Calculated properties

When CdPbSSe (space group P3m1) is calculated with GLLB-SC, the m$_{e}$* is 0.31 mₑ. We ran PBEsol on AuAlO$_{2}$ (space group R-3m) and found that its m$_{e}$* is 0.55 mₑ. We ran r2SCAN on SrAl$_{2}$HfO$_{6}$ (space group R32) (at 16 GPa) and found that its m$_{e}$* is 0.92 mₑ. When wolframite-type scandium niobate (space group P2/c) (-2% biaxial strain in the (001) plane) is calculated with rSCAN, the m$_{e}$* is 1.76 mₑ. When K$_{2}$MgC$_{2}$O$_{6}$ (space group R-3m) is calculated with PBEsol, the m$_{e}$* is 1.09 mₑ. We ran PBEsol on an isolated sheet of ordered AlSe$_{0.5}$S$_{0.5}$ (remark: doubtful) and found that its m$_{e}$* is 0.51 mₑ. We ran SCAN on Li$_{8}$ZrO$_{6}$ (space group R-3) (at 9 GPa) (remark: doubtful) and found that its m$_{e}$* is 1.88 mₑ. We ran PBE on ScInAl2O6 (space group Cm) and found that its m$_{e}$* is 0.39 mₑ. We ran r2SCAN on Si2GeN4 (space group P21/m) and found that its m$_{e}$* is 0.42 mₑ. We ran PBE+D3(BJ) on ZnAl$_{2}$SiO$_{6}$ (space group P-3m1) (at 1.5 GPa) and found that its m$_{e}$* is 0.44 mₑ. When Mg$_{3}$Ga$_{2}$O$_{5}$Cl$_{2}$ (space group I4/mmm) is calculated with PBE+D3(BJ), the m$_{e}$* is 0.42 mₑ. We ran PBE on AgCu2Al3O6 (space group C2/m) and found that its m$_{e}$* is 0.63 mₑ. We ran LDA on CsRbSnCl$_{6}$ (space group F-43m) and found that its m$_{e}$* is 0.40 mₑ. We ran r2SCAN on InGaAl2P4 (space group #6) (+1.5% uniaxial strain parallel to [010]) and found that its m$_{e}$* is 0.30 mₑ. When cubic BaZrO3 (space group Pm-3m) (at 3 GPa) is calculated with PBE, the m$_{e}$* is 0.49 mₑ. When K$_{2}$CuSb (space group Cmcm) (+1% biaxial strain in the (001) plane) is calculated with r2SCAN, the m$_{e}$* is 0.42 mₑ. When Li2BiAsF12 (space group P-1) (-1% uniaxial strain along [001]) is calculated with PBE, the m$_{e}$* is 2.01 mₑ. We ran r2SCAN on Pb$_{7}$S$_{4}$Se$_{3}$ (space group R3m) (remark: doubtful) and found that its m$_{e}$* is 0.17 mₑ. We ran r2SCAN on Pb3HfZr2O9 (space group P3m1) and found that its m$_{e}$* is 0.36 mₑ. We ran PBEsol on Sr$_{2}$HfTiO$_{6}$ (space group P4/mmm) (-1% uniaxial strain along [100]) and found that its m$_{e}$* is 0.64 mₑ. We ran PBE+D3(BJ) on Al4TeSeS2 (space group P3m1) and found that its m$_{e}$* is 0.63 mₑ. We ran PBEsol on Sc$_{3}$InAlN$_{5}$ (space group Cm) (+3.6% biaxial strain in the (100) plane, other dimensions held) and found that its m$_{e}$* is 0.49 mₑ. We ran GLLB-SC on tantalum pentoxide (Ta$_{2}$O$_{5}$) (space group Pmmn) (+3% uniaxial strain along [001]) and found that its m$_{e}$* is 0.68 mₑ. We ran GLLB-SC on WMoSe$_{3}$Te (space group P3m1) and found that its m$_{e}$* is 0.72 mₑ.